First-principles data

Compound  Symmetry  System  Theory  Remark  Energy of formation [eV]
CaFe₂Si₂  No. 139  neutral Si vacancy, 25-atom cell, chemical potentials of the pure elements  PBEsol  -  3.19
Mg₂Pd₄AuBi  No. 166  neutral Au vacancy, 32-atom cell, chemical potentials of the pure elements  HSE06  doubtful: it includes the strain energy of another functional's geometry  1.67
Hf₂TiPt₉  No. 123  neutral Hf vacancy, 48-atom cell, chemical potentials of the pure elements  r2SCAN  doubtful  3.83
MgCd₄Zn₂Te₇  No. 44  neutral Mg antisite on the Zn site (site 1 of 2), 28-atom cell, chemical potentials of the pure elements  PBEsol  -  -0.87
Mn₃Fe₈Si₅  No. 221  neutral Si antisite on the Fe site, 32-atom cell, chemical potentials of the pure elements  optPBE-vdW  doubtful: it includes the strain energy of another functional's geometry  2.26
Ge₇Si₅  No. 6  neutral Ge vacancy (site 5 of 7), 24-atom supercell, Ge-rich conditions  HSE06  doubtful: it includes the strain energy of another functional's geometry  3.50
Y₆PSe₃S₂  No. 12  neutral Se antisite on the S site, 36-atom cell, chemical potentials of the pure elements  PBEsol  -  0.65
GeSi₁₂C₃  No. 1  neutral Si vacancy (site 4 of 12), 32-atom cell, chemical potentials of the pure elements  r2SCAN  -  0.97
Sr₂Ir₂GaSi  No. 99  neutral Ir vacancy, 24-atom cell, chemical potentials of the pure elements  LDA  -  1.95
Pb₂CdSnSe₄  No. 166  neutral Cu at an interstitial site, 32-atom cell, chemical potentials of the pure elements  HSE06  doubtful: it includes the strain energy of another functional's geometry  1.02
PtNi3Zn4  Pmmm  neutral H interstitial, 32-atom cell, from the pure elements  PBEsol  -  0.28
TiNbW₂Al₁₂  No. 47  neutral W vacancy, 32-atom cell, chemical potentials of the pure elements  PBEsol  -  0.74
In₃GaAl₂P₆  No. 6  neutral P antisite on the Al site (site 1 of 2), 24-atom cell, chemical potentials of the pure elements  r2SCAN  -  3.43
Cs₂Ca₂PAs  No. 99  neutral Cs vacancy (next to 4 As, 4 Ca, 4 Cs and 2 P), 48-atom cell, chemical potentials of the pure elements  PET-OMat-S (machine-learned potential)  -  0.92
CsMg3CdAs3  Pmm2  neutral F interstitial, 32-atom cell, from the pure elements  LDA  doubtful: it includes the strain energy of another functional's geometry  -3.61
ZrI4  C2/c  neutral Zr vacancy, 40-atom cell, Zr-rich  HSE06+D3(BJ)  doubtful: it includes the strain energy of another functional's geometry  6.27
NbVI₆  No. 162  neutral Ar at an interstitial site, 24-atom cell, chemical potentials of the pure elements  HSE06+D3(BJ)  doubtful: it includes the strain energy of another functional's geometry  1.51
ordered ZnS₀.₅Se₀.₅  No. 6  neutral Se antisite on the S site (site 3 of 4), 32-atom cell, chemical potentials of the pure elements  r2SCAN  -  0.32
Y₅RhAu₄  No. 123  neutral Y antisite on the Au site (8-fold site), 40-atom cell, chemical potentials of the pure elements  PBEsol  -  2.82
HgZnSTe  I212121  neutral Zn vacancy, 32-atom cell, from the pure elements  r2SCAN  -  2.33
Nb11W5  Pm-3m  neutral W vacancy (site 2 of 3), 32-atom cell, W-rich  PBEsol  -  3.48
Y3RhSi3  P-1  neutral Si vacancy (next to 3 Rh, 1 Si and 5 Y), 28-atom cell, from the pure elements  r²SCAN+SOC  doubtful: it includes the strain energy of another functional's geometry  2.59
BaAgAuS₂  No. 12  neutral Au vacancy, 30-atom cell, chemical potentials of the pure elements  PET-MAD-S 1.6 (machine-learned potential)  -  0.61
TiTaB₃  No. 63  neutral Ta antisite on the Ti site, 50-atom cell, chemical potentials of the pure elements  MACE-MPA-0 (machine-learned potential)  -  0.76
Fe₄RhPt  No. 216  neutral Rh vacancy, 24-atom cell, chemical potentials of the pure elements  PBEsol  -  2.65
Zr₂Ta₃C₅  No. 139  neutral Ta vacancy (site 1 of 2), 50-atom cell, chemical potentials of the pure elements  r2SCAN  -  4.59
ordered Ge₀.₈₇₅Si₀.₁₂₅  No. 11  neutral Si vacancy, 64-atom supercell, Ge-rich conditions  PBEsol  -  2.25
Ca2Mg5As3N2  I4/mmm  neutral Ca vacancy, 24-atom cell, from the pure elements  SG4  doubtful: it includes the strain energy of another functional's geometry  5.00
In2GaN3  P31m  neutral In-on-Ga antisite, 36-atom cell, from the pure elements  r2SCAN  -  1.00
Pb₃CdSe₃Te  No. 160  neutral Te antisite on the Se site (site 1 of 3), 32-atom cell, chemical potentials of the pure elements  PBEsol  -  0.43
Ba6GaSb2  P31m  neutral Ga interstitial, 27-atom cell, from the pure elements  PET-OMat-S (machine-learned potential)  -  -0.34
Heusler CeCu₂In  -  neutral In vacancy, 32-atom cell, chemical potentials of the pure elements  PBEsol  -  3.15